Simulation summary

Compound  Space group  Case  Theory  Remark  Result
Sn2GeSi  I-42d  at 300 K  r2SCAN  -  lattice thermal conductivity 58 W/(m K); isotopically pure lattice thermal conductivity 66 W/(m K); lattice thermal conductivity in 100 nm grains 8.8 W/(m K); lattice thermal diffusivity 42 mm²/s; isochoric heat capacity 1.37 MJ/(m³ K); heat capacity weighted anharmonic linewidth percent of frequency 0.39
orthorhombic K2Se3  Cmc21, orthorhombic  temperature: 300 K  r2SCAN+rVV10  -  median free path (heat carriers) 12 nm; median speed (heat carriers) 1.7 km/s; median lifetime (heat carriers) 6.2 ps
rhombohedral F6MgRb4  R-3c, rhombohedral  -  r2SCAN  without LO-TO splitting  highest zone-center phonon 401 cm⁻¹
Ti2CN  P4/mmm  N 1s core level  HSE06  -  binding energy from the Fermi level 396.75 eV
orthorhombic C8H6CdCl2N4  Cmcm, orthorhombic  -  r2SCAN+rVV10  has imaginary modes; without LO-TO splitting  highest zone-center phonon 3231 cm⁻¹
orthorhombic InS3Sc  Cmc21, orthorhombic  -  r2SCAN+rVV10 and r2SCAN  -  strongest Raman line 307 cm-1; strongest Raman line percent of area 22; strongest Raman line efficiency 830 ×10⁻⁹ per cm per sr; total Raman efficiency 3800 ×10⁻⁹ per cm per sr; mean electronic permittivity 6.19
tetragonal O2Ta  I41/a, tetragonal  holes in the valence band  r2SCAN + SOC  The undoped crystal's own electrons and holes change the coefficient by 10 μV/K or more up to 10¹⁹ per cm³ at 600 K and up to 10²⁰ at 900 K, and the second set's often at heavier doping and lower temperature too. Those values, of which some even have their sign reversed, hang on the gap, and on giving electrons and holes the same relaxation time. r2SCAN usually makes a gap too narrow. HSE06 gives these bands a gap of 1.32 eV; The holes are so heavy that they may hop rather than move in bands, which the calculation assumes  highest power factor over relaxation time (300 K) 6.9 ×10¹⁰ W/(m K² s); highest power factor over relaxation time (600 K) 15 ×10¹⁰ W/(m K² s); highest power factor over relaxation time (900 K) 19 ×10¹⁰ W/(m K² s)
hexagonal AuIn3Ir2Y3  P-62m, hexagonal  -  PBEsol + SOC  -  resistivity at 300 K (a) 95 μΩ cm; resistivity at 300 K (c) 28 μΩ cm